First-principles data

Task: estimate the r2SCAN on HSE06 geometries result for Zn on the Ga site paired with an As monovacancy in cubic GaAs (charge -1, spin 1/2, about Cs symmetry, nucleus: Ga with 4 As at 2.45 to 2.46 Å, 4.15 Å from the atom with the most spin) (remark: this charge is never the stable one).
Answer: integrated spin magnetization in the atom's Voronoi volume 0.024 electrons

Q: What does r2SCAN on HSE06 geometries give for Pt on Si's site next to S on Si's site in diamond cubic Si [Fd-3m] (charge 0, spin 1, about C3v symmetry, nucleus: Si with 4 Si at 2.35 to 2.36 Å, 5.81 Å from the atom with the most spin, mean of 3 alike) (remark: the ground state is unsure; sensitive to the k-mesh)?
A: The integrated spin magnetization in the atom's Voronoi volume is 0.009 electrons.

Q: What does HSE06 give for Zr on the Y site paired with a H interstitial defect in bixbyite Y2O3 (charge -1, spin 1/2, on the Y site with 6 O at a mean 2.28 Å, about C1 symmetry, nucleus: Y with 6 O at 2.25 to 2.35 Å, 3.78 Å from the atom with the most spin)?
A: The integrated spin magnetization in the atom's Voronoi volume is 0.064 electrons, the net s-electron spin within the atom's projector augmented-wave sphere is 0.001 electrons, the p-orbital spin population in the atom's PAW sphere is 0.009 electrons, the d-orbital spin population in the atom's PAW sphere is 0.031 electrons and the f-projected spin magnetization within the atom's PAW sphere is 0.003 electrons.

Q: What does r2SCAN on HSE06 geometries give for interstitial O paired with interstitial O in ferroelectric orthorhombic HfO2 (charge -1, spin 1/2, about C1 symmetry, nucleus: Hf with 8 O at 2.03 to 2.29 Å, 4.29 Å from the atom with the most spin) (remark: this charge is never the stable one; the electron may be partly the host's own)?
A: The integrated spin magnetization in the atom's Voronoi volume is 0.017 electrons.

Task: estimate the DD-PBE0 on HSE06 geometries result for F on the O site paired with a La monovacancy in hexagonal La2O3 (charge -3, spin 1/2, on the O site with 4 La at a mean 2.39 Å, about Cs symmetry, nucleus: La with 7 O at 2.35 to 2.80 Å, 3.76 Å from the atom with the most spin, mean of 2 alike).
Answer: integrated spin magnetization in the atom's Voronoi volume 0.063 electrons

Q: What does HSE06 give for Al on the Zr site paired with F on the O site in HfZrO4 [No. 7] (polar orthorhombic phase, Hf and Zr in alternate (001) planes, charge -1, spin 1/2, on the O site with 1 Hf and 2 Zr at a mean 2.11 Å, about C1 symmetry, nucleus: Hf with 7 O at 2.05 to 2.28 Å, 3.29 Å from the atom with the most spin)?
A: The integrated spin magnetization in the atom's Voronoi volume is 0.105 electrons, the p-orbital spin population in the atom's PAW sphere is 0.002 electrons and the d-orbital spin population in the atom's PAW sphere is 0.082 electrons.

Task: estimate the r2SCAN on HSE06 geometries result for Cl on C's site next to vanadium (V, which isn't a vacancy) on Si's site in 4H-SiC [P63mc] (4H polytype, charge 0, spin 1, on the quasi-cubic site of C and the quasi-cubic site of Si, about Cs symmetry, nucleus: Si with 4 C at 1.84 to 1.90 Å, 3.17 Å from the atom with the most spin, mean of 2 alike).
Answer: integrated spin magnetization in the atom's Voronoi volume 0.007 electrons

Q: What does PBEsol on HSE06 geometries give for Ca on Al's site next to F on O's site in α-Al2O3 [R-3c] (charge +1, spin 1/2, about C1 symmetry, nucleus: Ca with 5 O at 2.07 to 2.30 Å and 1 F at 2.10 Å, part of the defect, 4.06 Å from the atom with the most spin)?
A: The integrated spin magnetization in the atom's Voronoi volume is 0.014 electrons.

Q: What does r2SCAN on HSE06 geometries give for C on Si's site next to Hf on Si's site in beta-Si3N4 [P63/m] (charge +1, spin 1/2, about C1 symmetry, nucleus: Hf with 5 N at 1.99 to 2.78 Å, part of the defect, 3.22 Å from the atom with the most spin)?
A: The integrated spin magnetization in the atom's Voronoi volume is -0.004 electrons.

Q: What does r2SCAN on HSE06 geometries give for Ca on the Ga site in wurtzite GaN (charge +1, spin 1, about Cs symmetry, nucleus: Ga with 4 N at 1.93 to 1.95 Å, 4.68 Å from the atom with the most spin, mean of 2 alike)?
A: The integrated spin magnetization in the atom's Voronoi volume is 0.003 electrons.

Task: estimate the PBEsol on HSE06 geometries result for Co on the Zr site in monoclinic ZrO2 (charge +2, spin 5/2, about C1 symmetry, nucleus: Zr with 7 O at 2.02 to 2.28 Å, 3.93 Å from the atom with the most spin) (remark: a lower, rearranged state exists; the ground state is unsure; another electronic state than HSE06's).
Answer: integrated spin magnetization in the atom's Voronoi volume -0.016 electrons

Q: What does PBEsol on HSE06 geometries give for Be on the Al site paired with Sc on the Al site in wurtzite AlN (charge +1, spin 1, about C1 symmetry, nucleus: Sc with 4 N at 2.02 to 2.14 Å, part of the defect, 3.77 Å from the atom with the most spin) (remark: not a gapped ground state in this method)?
A: The integrated spin magnetization in the atom's Voronoi volume is 0.047 electrons.

Task: estimate the r2SCAN on HSE06 geometries result for Co on Ge's site in diamond-cubic Ge [Fd-3m] (at the measured lattice, charge -1, spin 1, about C3v symmetry, nucleus: Ge with 4 Ge at 2.45 to 2.46 Å, 6.14 Å from the atom with the most spin, mean of 3 alike) (remark: sensitive to the k-mesh).
Answer: integrated spin magnetization in the atom's Voronoi volume 0.003 electrons

Task: estimate the r2SCAN on HSE06 geometries result for Si on the P site in ZB InP (charge 0, spin 1/2, about Cs symmetry, nucleus: In with 3 P at 2.54 to 2.56 Å and 1 Si at 2.65 Å, 2.65 Å from the atom with the most spin) (remark: sensitive to the k-mesh).
Answer: integrated spin magnetization in the atom's Voronoi volume 0.064 electrons

Task: estimate the PBEsol on HSE06 geometries result for In on Ga's site next to Zn on Ga's site in beta-Ga2O3 [C2/m] (charge 0, spin 1/2, on the Ga site with 4 O at a mean 1.84 Å and the Ga site with 6 O at a mean 2.00 Å, about Cs symmetry, nucleus: Ga with 6 O at 1.88 to 2.10 Å, 4.35 Å from the atom with the most spin, mean of 2 alike).
Answer: integrated spin magnetization in the atom's Voronoi volume 0.001 electrons

Task: estimate the HSE06 result for P on the Ge site paired with Sb on the Si site in zinc-blende SiGe (an ordered alloy, charge +1, spin 1/2, about C3v symmetry, nucleus: Si with 4 Ge at 2.40 Å, 10.25 Å from the atom with the most spin, mean of 3 alike).
Answer: integrated spin magnetization in the atom's Voronoi volume 0.008 electrons, net s-electron spin within the atom's projector augmented-wave sphere 0.001 electrons and p-orbital spin population in the atom's PAW sphere 0.002 electrons

Task: estimate the r2SCAN on HSE06 geometries result for O on P's site next to Si on Ga's site in zinc-blende GaP [F-43m] (charge -1, spin 1/2, about C1 symmetry, nucleus: Si with 1 O at 1.60 Å and 3 P at 2.26 to 2.36 Å, part of the defect, 3.74 Å from the atom with the most spin) (remark: this charge is never the stable one).
Answer: integrated spin magnetization in the atom's Voronoi volume 0.006 electrons

Task: estimate the HSE06 result for Co on the Si site in sinoite (Si2N2O) (charge -2, spin 3/2, about C1 symmetry, nucleus: Co with 1 O at 1.87 Å and 3 N at 1.95 to 1.96 Å, part of the defect and with the most spin).
Answer: integrated spin magnetization in the atom's Voronoi volume 2.666 electrons, net s-electron spin within the atom's projector augmented-wave sphere 0.010 electrons, p-orbital spin population in the atom's PAW sphere 0.066 electrons and d-orbital spin population in the atom's PAW sphere 2.542 electrons

Task: estimate the r2SCAN on HSE06 geometries result for a substitutional Co dopant in C [No. 227] (charge -2, spin 3/2, about Td symmetry, nucleus: C with 3 C at 1.49 Å and 1 Co at 1.78 Å, 1.78 Å from the atom with the most spin, mean of 4 alike).
Answer: integrated spin magnetization in the atom's Voronoi volume 0.146 electrons

Task: estimate the HSE06 result for Ga on Sn's site next to Zn on Sn's site in rutile SnO2 [P42/mnm] (charge -2, spin 1/2, about Cs symmetry, nucleus: Sn with 6 O at 1.99 to 2.14 Å, 2.14 Å from the atom with the most spin).
Answer: integrated spin magnetization in the atom's Voronoi volume -0.006 electrons, net s-electron spin within the atom's projector augmented-wave sphere -0.004 electrons, p-orbital spin population in the atom's PAW sphere -0.008 electrons, d-orbital spin population in the atom's PAW sphere -0.002 electrons and f-projected spin magnetization within the atom's PAW sphere 0.002 electrons

Task: estimate the r2SCAN on HSE06 geometries result for Pt on the Ti site in antiferrodistortive SrTiO3 (charge -1, spin 1/2, about C1 symmetry, nucleus: Pt with 6 O at 2.00 to 2.17 Å, part of the defect and with the most spin) (remark: some of the distortion may be the host's own).
Answer: integrated spin magnetization in the atom's Voronoi volume 0.561 electrons

Task: estimate the r2SCAN on HSE06 geometries result for Cu on the Zn site paired with Li on the Zn site in wurtzite ZnO [No. 186] (charge -1, spin 1/2, about Cs symmetry, nucleus: O with 3 Zn at 1.96 to 1.97 Å and 1 Cu at 2.01 Å, 2.01 Å from the atom with the most spin, mean of 2 alike).
Answer: integrated spin magnetization in the atom's Voronoi volume 0.043 electrons